Calculated properties

Task: estimate the vdW-DF3-opt2 result for ordered Ga0.25Al0.75Sb in Cm.
Answer: calculated direct band gap 0.389 eV

Task: estimate the PET-OMAD-S (machine-learned potential) result for VWSi2C4 in P3m1 (on the lattice of HfWSi2C4).
Answer: minimum optical phonon frequency ω_min at the Γ point (imaginary modes negative) 93.66 cm⁻¹

Q: What does PBEsol give for MgGeN2 in R-3m?
A: The mean atomic volume is 9.5 Å³/atom.

Q: What does PBEsol give for BaSrAgBi in F-43m?
A: The G_VRH is 18.80 GPa, the Young's modulus E in the Hill approximation is 47.49 GPa, the elastic modulus C11 is 60.15 GPa, the elastic modulus C12 is 20.03 GPa, the elastic modulus C44 is 18.00 GPa and the isotropic Poisson ratio (VRH) is 0.263.

Task: estimate the PBEsol result for Ti4O in Pm-3m.
Answer: intraband plasma frequency ω_p (isotropic average) 4.156 eV, directionally averaged resistivity–mean free path product 10.13 10⁻¹⁶ Ω m², isotropic Poisson ratio (VRH) 0.271, aggregate compressional wave velocity V_P 7.510 km s⁻¹, transverse wave speed c_T in a polycrystalline solid 4.208 km s⁻¹ and Debye characteristic temperature from elastic data 580.4 K

Q: What does HSE06 give for Ga4TeS3Se2 in Cm?
A: The maximum phonon frequency at Γ (simulation cell) is 371.1 cm⁻¹.

Task: estimate the r²SCAN result for BaCu2Al in R-3m.
Answer: near-Fermi-level density of states (DOS, window half-width ≈ 0.2 eV) 0.495 states/eV per atom, Fermi velocity averaged over the Fermi surface 5.971 10⁵ m/s, intraband plasma frequency ω_p (isotropic average) 5.192 eV, intraband plasma energy for polarisation parallel to the basal plane 6.135 eV, bare c-axis plasma frequency ω_p,c 2.365 eV and directionally averaged resistivity–mean free path product 14.20 10⁻¹⁶ Ω m²

Task: estimate the PBEsol result for MgRu2Al3 in P4/mmm.
Answer: calculated bandgap 0.00 eV

Q: What does HSE06 give for 10H-SiC in P3m1 (+1% uniaxial strain along [0001], other dimensions held)?
A: The calculated direct band gap is 4.143 eV.
As measured, unstrained SiC (cubic, F-43m) has a smallest direct gap of 6.0 eV (300 K).

Task: estimate the r²SCAN result for LiCaZnF6 in P312.
Answer: density ρ 3.437 g/cm3, mean nearest-neighbor separation 1.980 Å, lattice parameter a 5.065 Å, cell parameter along the c axis 4.923 Å and average of the 6 shortest interatomic distances from the Ca site 2.276 Å

Task: estimate the MACE-MPA-0 (machine-learned potential) result for HgZn4S2Te3 in R3m.
Answer: elastic modulus C44 15.39 GPa, isotropic Poisson ratio (VRH) 0.320, aggregate compressional wave velocity V_P 3.431 km s⁻¹, transverse wave speed c_T in a polycrystalline solid 1.767 km s⁻¹ and Debye characteristic temperature from elastic data 196.1 K

Task: estimate the PBEsol result for CoGe2 in Cmce (+1.5% biaxial strain in the (100) plane) (remark: without LO-TO splitting).
Answer: highest optical phonon frequency at Γ 291 cm⁻¹